First-principles data

With r²SCAN, we obtain for cubic Fe4PtTi (space group F-43m, #216) a volume per atom of 13.0 A^3/atom.
With r2SCAN+SOC, we obtain for cubic perovskite CdF3Rb a valence-band spin splitting of 0.00 meV, a k-linear spin-splitting coefficient of the valence band of 0.00 eV Å, a conduction-band spin splitting of 0.00 meV and a conduction band spin splitting parameter αc of 0.00 eV Å.
With r²SCAN, we obtain for tetragonal CaGeNi2P (space group I4mm, #107) a reflectivity for light of wavelength 450 nm of 41 %, a reflectivity for light of wavelength 550 nm of 37 %, a reflectivity for light of wavelength 633 nm of 36 % and a reflectivity for light of wavelength 650 nm of 36 %.
With r²SCAN, we obtain for cubic CaInMgY (space group F-43m, #216) a formation energy per atom of -0.38 eV/atom.
Calculations on Hf3ZrAg2 (space group P4mm) with r²SCAN yield an elastic modulus c11 of 191 GPa, an elastic modulus c12 of 62.1 GPa, an elastic modulus c13 of 97.7 GPa, an elastic modulus c33 of 152 GPa, an elastic modulus c44 of 73.4 GPa and an elastic modulus c66 of 45.6 GPa.
Calculations on tetragonal Hf2MnRu (space group P4/mmm, #123) with r²SCAN yield a mean Bader charge on hafnium atoms of 1.27 e, a mean Bader charge on manganese atoms of -0.87 e and a mean Bader charge on ruthenium atoms of -1.67 e.
With r2SCAN shifted to the HSE06 gap+SOC, we obtain for rhombohedral Bi2CdCl12Cs4 (space group R-3m, #166) a threshold energy for direct absorption of 1 per micrometer of 3.55 eV, a computed blueshift of the absorption onset from the bandgap of 0.13 eV, a threshold energy for direct absorption of 10 per micrometer of 3.79 eV, a coefficient of direct absorption for 589 nm light of 0.00 per μm and an ideal PCE at 0.5 μm absorber thickness (direct transitions only) of 1.1 %.
With r²SCAN, we obtain for triclinic NiPt (space group P-1, #2) a computed band gap with SOC of 0.00 eV. Experimentally, Pt0.5Ni0.5 (alloy, disordered fcc, Fm-3m) has a band gap of 0 eV (a metal, no gap).
With r²SCAN, we obtain for triclinic InMo2NaO8 (space group P-1, #2) a bulk modulus B of 36 GPa.
With r2SCAN+U, we obtain for SrCaCoF6 (space group P-31c) a magnetic moment of 0.33 μ_B/atom.
Calculations on rhombohedral CuLaNiZn (space group R3m, #160) with r²SCAN yield a width of the hyperbolic region of 0.00 eV and a mean ε2 over 800–2500 nm (interband only, no Drude term) of 33.
With r²SCAN, we obtain for monoclinic K2O7S2 (space group C2/c, #15) an elastic modulus c44 of 11.7 GPa, an elastic modulus c55 of 11.4 GPa, an elastic modulus c66 of 9.0 GPa, an elastic modulus c15 of -8.1 GPa, an elastic modulus c25 of -6.6 GPa and an elastic modulus c35 of 0.0 GPa.
Calculations on RbK2(CO3)2 (space group R-3m) with r²SCAN yield an absorption cross section per unit volume of a small sphere in water from 400 to 700 nm of 3.7 μm²/μm³ and an absorption cross section per unit volume of a small sphere in water from 700 to 1350 nm of 1.9 μm²/μm³.
Calculations on double perovskite Ba2NbO6Sc with r²SCAN yield a r2SCAN band gap without spin-orbit coupling of 3.22 eV.
With r²SCAN, we obtain for orthorhombic AlCr5Rh6 (space group Immm, #71) an average atomic basin volume of chromium from Bader analysis of 10.3 Å^3, an average atomic basin volume of rhodium from Bader analysis of 17.7 Å^3 and an average atomic basin volume of aluminum from Bader analysis of 5.2 Å^3.
With r²SCAN, we obtain for tetragonal FeGe2RhY (space group I-4m2, #119) a bulk modulus B of 127 GPa.
Calculations on monoclinic Mn2Na3O6Sb (space group C2/m, #12) with r2SCAN+U yield a m*_DOS (electrons) of 0.39 m0, a Nc at room temperature of 6.1e+18 cm⁻³, an energy separation to the next conduction band of the same spin of 2.87 eV, a hole effective mass of 7.5 m0, a density-of-states mass md* for holes of 12 m0 and a 300 K effective density of valence-band states NV of 1.1e+21 cm⁻³.
Calculations on orthorhombic LaPPd3 (space group Aea2, #41) with r²SCAN yield a shortest Pd–P distance of 2.36 angstrom, a shortest La–Pd distance of 3.03 angstrom and a shortest La–P distance of 3.07 angstrom.
With r²SCAN, we obtain for Y3NiGe3 (space group C2/m) a reflectivity for light of wavelength 450 nm of 42 %, a reflectivity for light of wavelength 550 nm of 42 %, a reflectivity for light of wavelength 633 nm of 44 % and a reflectivity for light of wavelength 650 nm of 44 %.
With r²SCAN, we obtain for SrCu2GaS4 (space group I-42m) a density of electronic states at εF of 0.31 per eV per atom.
With r2SCAN+rVV10, we obtain for Mn2PdTe4 (space group Fd-3m) a formation energy per atom of -0.40 eV/atom.
Calculations on tetragonal La2P3Y (space group I4/mmm, #139) with r2SCAN+rVV10 yield a volume per atom of 26.1 A^3/atom.
Calculations on La2NiGa7 (space group P4mm) with r²SCAN yield an average atomic basin volume of lanthanum from Bader analysis of 22.6 Å^3, an average atomic basin volume of nickel from Bader analysis of 16.4 Å^3 and an average atomic basin volume of gallium from Bader analysis of 19.0 Å^3.
Calculations on GaCrNbO6 (space group P42nm) with r2SCAN+U yield an average atomic basin volume of gallium from Bader analysis of 7.0 Å^3, an average atomic basin volume of chromium from Bader analysis of 6.8 Å^3, an average atomic basin volume of niobium from Bader analysis of 8.8 Å^3 and an average atomic basin volume of oxygen from Bader analysis of 11.8 Å^3.
With r2SCAN+U, we obtain for A-site-ordered perovskite Cu3Fe4O12Sm (remark: 4f levels left out) a computed direct band gap of 0.99 eV.
Calculations on tetragonal Ag4La5Y (space group P4/mmm, #123) with r²SCAN yield a volume per atom of 29.5 A^3/atom.
With r²SCAN, we obtain for cubic AgIn12Sr4 (space group Im-3m, #229) a bulk modulus B of 40 GPa.
With r2SCAN+rVV10, we obtain for K3OAt (space group Pm-3m) a formation energy per atom of -1.36 eV/atom.
Calculations on rhombohedral B2FeO6Pb (space group R-3, #148) with r2SCAN+U yield a rigidity modulus of 65.2 GPa, an E of 169 GPa, a Poisson coefficient of 0.29, a density ρ of 5.88 g/cc, a bulk modulus −V(∂P/∂V) of 129 GPa and a universal elastic anisotropy index of 0.86.
Calculations on cubic CuNi2Si (space group Fm-3m, #225) with r²SCAN yield an elastic modulus c11 of 223 GPa, an elastic modulus c12 of 216 GPa and an elastic modulus c44 of 114 GPa.
Calculations on orthorhombic Ag4Ge2Sc3Si2 (space group Immm, #71) with r²SCAN yield a Ge 4p electron count per atom (filled states) of 3.3, a centroid of the occupied Ge 4p PDOS (EF = 0) of -3.10 eV, a Si 3p electron count per atom (filled states) of 3.5 and a centroid of the occupied Si 3p PDOS (EF = 0) of -3.38 eV.
Calculations on monoclinic AgNaSe3Zr (space group P21/m, #11) with r²SCAN yield an electron band mass of 0.73 m0.